DFT results

hydrogenated amorphous silicon (a-Si:H) containing 10% hydrogen (H12Si108 supercell), one Ar atom, guest in the most stable position of one cell, its centre 2.48 Å from the nearest atom of the empty glass, nearest guest–host pair Ar–H at 2.63 Å | rev-vdW-DF2 on r2SCAN+rVV10 geometries (remark: not checked against measurements; a learned potential made the glass) | solution energy (from the free gas, negative if bound): -0.13 eV
gas-phase dissociation ZnCl2(AsH3)⁻ → ZnCl(AsH3)⁻ (as loosely held pieces) + Cl | ωB97M-V//ωB97X-D3(BJ) (remark: not checked against measurements) | dissociation energy at 0 K: 3.26 eV
the reaction Ru(cyclo[C(CHCH3)CHCHCHCH])(EtCp)* → Ru(EtCp)* + cyclo[C(CHCH3)CHCHCHCH]* on Al-terminated RuAl(100) | harmonic transition-state theory on RPBE//rev-vdW-DF2 | log10 of the backward rate constant in s⁻¹ (300 °C, per site at unit coverages): -0.6
hydroxylated (101) surface of α-cristobalite SiO2, 4.9 OH nm⁻², all single silanols, reaction O-SiH2(NHtBu)* + H2O + H2O → O-SiH2(OH)* + tBuNH2 + H2O (co-reactant's ligand exchange; following O-H* + SiH2(NHtBu)2 → O-SiH2(NHtBu)* + tBuNH2; the grafted Si is bonded to one O of the surface), 1.63 nm² surface cell | rev-vdW-DF2//r2SCAN+rVV10 (remark: not checked against measurements) | co-adsorption energy of both molecules before reaction (negative if bound): -1.16 eV | reaction energy (from the separated reactants to the separated products): -0.09 eV | reaction energy (from the separated reactants to the separated products, at the best site found): -0.31 eV | reaction energy (from the separated reactants to the adsorbed products, before desorption): -1.19 eV | desorption energy of both gaseous products: 1.10 eV
loss of one H atom from adsorbed AlH3 to the Al/Ni-terminated NiAl(110) surface, leaving AlH2* and H* | r2SCAN+rVV10//rev-vdW-DF2 (remark: this method puts whole depositions too far uphill) | reaction energy (each species adsorbed separately): -0.30 eV
unsupported (11-20) slab of corundum-type α-Al2O3 (space group R-3c) containing 6 cation layers, indexing cell 4.8 × 4.8 × 13.0 Å, biaxial strain: -2%, adsorbates: none | r2SCAN+rVV10 (remark: not checked against measurements) | mean cation Bader charge in cation layer 1 (counted from the surface, mean of both faces): 2.50 e | mean cation Bader charge in cation layer 2 (counted from the surface, mean of both faces): 2.51 e | mean cation Bader charge in cation layer 3 (counted from the surface, mean of both faces): 2.52 e
IGZO in No. 10, vacancy on the oxygen sublattice paired with nitrogen incorporated on the oxygen sublattice, two O sites in an ordered cation arrangement, one with 2 Ga + 2 Zn neighbours (mean distance 2.03 Å), the other with 3 In + 1 Zn (mean distance 2.12 Å), net moment of 1 μB in charge state +2 and 0 μB in charge state +1, taking the metastable configuration of charge state +1 | r2SCAN (remark: the pair isn't bound at some charges) | mass-weighted displacement ΔQ between the charge states (+2/+1): 3.87 amu^½ Å | largest displacement of an atom between the charge states (+2/+1): 0.25 Å
loss of one Cl atom from adsorbed RhCl(PF3)2 to the Rh(111) surface, leaving Rh(PF3)2* and Cl*, at a NH precoverage of 5.7 per nm², surface cell area 1.57 nm² | optB88-vdW//rev-vdW-DF2 (remark: the same calculation in rev-vdW-DF2 missed its lab check on clean surfaces' barriers) | activation barrier from the adsorbed reactant: 0.41 eV | energy of the transition state relative to the gas-phase reactant: -2.82 eV | energy of the transition state less that on the clean surface, both relative to the gas: 0.52 eV